Computed values

compound; symmetry; case; method; remark; result
freestanding (110)-oriented monoclinic HfO2 (P21/c) thin film with a thickness of 8 cation layers; -; 2×1 cell, bare; r²SCAN+rVV10; not checked against measurements; "mean bond distance from surface O to its 2 nearest-neighbor cations 1.98 Å; average Bader charge of 2-fold coordinated surface O -1.25 e; mean bond distance from surface O to its 3 nearest-neighbor cations 2.10 Å; average Bader charge of 3-fold coordinated surface O -1.31 e"
HfSiO4; I41/amd; Si on Hf's site, charge -1, spin 1/2, about C1 symmetry, nucleus: Hf with 8 O at 2.07 to 2.27 Å, 6.85 Å from the atom with the most spin; DD-PBE0 on HSE06 geometries; -; net unpaired spin inside the atomic Voronoi polyhedron 0.001 electrons
Si_2O≡Si dangling bond near the interface in Si(001)/SiO2/HfO2; -; 0.5 Å into the Si from interface 4, the lower (001) face of Si against SiO2, total charge 0, reaction: Si-H + H2S → Si-SH + H2; RPBE + transition-state theory with a kT/h prefactor; "one path at one site in one model; the products have a lower arrangement; not checked against measurements"; "zero-point-corrected log10 of the reverse reaction rate in s⁻¹ at 125 °C -0.1; zero-point-corrected log10 of the reverse reaction rate in s⁻¹ at 400 °C 5.4"
aqueous cleavage of the Si-H bond of SiH(SiH3)2-H (a cluster model of silicon) by OH⁻ with N(CH3)4⁺; -; 3 further explicit waters, etchant at 1 mol/L, its parts already together, associative path; ωB97M-V/C-PCM//B3LYP-D4; this method missed its lab check; "ΔG of the reactant complex vs. separated reactants (25 °C) 32.1 kJ/mol; G_rel of the 1st TS (forming Si–O bond, 25 °C, zero at separated reactants) 35.7 kJ/mol; relative free energy ΔG of the adduct IM1 at 25 °C (separated reactants taken as zero) 19.8 kJ/mol; Gibbs free energy of the second intermediate (bond cleaved, new group on the central atom) relative to the separated reactants at 25 °C 45.5 kJ/mol; Gibbs free energy change from the separated reactants to the product complex at 25 °C -59.0 kJ/mol"